DFT results

Calculations on Ga substituting for Sn in YRh2Sn (I4/mmm) (1 in 8) with AM05 (remark: doubtful: it includes the strain energy of another functional's geometry) yield a substitution energy of 0.09 eV.
With rSCAN, we obtain for a Ba_Sr center in cubic Sr2MgAg (Fm-3m, #225) (substitution level 1/16) (remark: doubtful: it includes the strain energy of another functional's geometry) a substitution energy of 0.03 eV.
Calculations on Si substituting for Al (site 1 of 3) in Ag4Al3 (I4mm) (1 in 15) with PBEsol yield a substitution energy of 0.47 eV.
With MS0, we obtain for a Rh_Pb center in beta-PbO2 (substitution level 1/8) (remark: doubtful: it includes the strain energy of another functional's geometry) a substitution energy of 0.19 eV.
With PBEsol, we obtain for Ca substituting for Mg (next to 2 Bi and 10 Mg) in Mg14MnBi (P-6m2) (1 in 42) a substitution energy of -0.32 eV.
With HSE06, we obtain for Ge substituting for Si (next to 8 Mo and 2 Si) in tetragonal Mo5Si3 (I4/mcm) (1 in 18) (remark: doubtful: it includes the strain energy of another functional's geometry) a substitution energy of 0.97 eV.
With r²SCAN, we obtain for a La_Ca center in hexagonal CaPd3Au2 (P6/mmm, #191) (substitution level 1/6) a substitution energy of -1.18 eV.
Calculations on Pb substituting for Al in Ga5AlSb6 (Pmm2) (1 in 4) with optB88-vdW (remark: doubtful: it includes the strain energy of another functional's geometry) yield a substitution energy of 1.10 eV.
With vdW-DF2, we obtain for a Sc_La center in cubic SrLa2O4 (Fd-3m, #227) (substitution level 1/8) (remark: doubtful: it includes the strain energy of another functional's geometry) a substitution energy of 0.04 eV.
With LDA, we obtain for a Te_Se center (site 2 of 2) in rhombohedral Y8GaP3Se4 (R-3m, #166) (substitution level 1/8) (remark: doubtful: it includes the strain energy of another functional's geometry) a substitution energy of 1.14 eV.
Calculations on a N_O center (4-fold site) in rhombohedral CaSc2MoO6 (R3, #146) (substitution level 1/24) with PBEsol yield a substitution energy of 2.95 eV.
With SevenNet-0 (machine-learned potential), we obtain for a Sc_Bi center in cubic Bi4Si3O12 (I-43d, #220) (substitution level 1/8) a substitution energy of -5.03 eV.